DFT results

Q: What does hybrid DFT (HSE06) give for Mg₃CrHf₂N₆ in #12?
A: The calculated band gap Eg is 0.5 eV.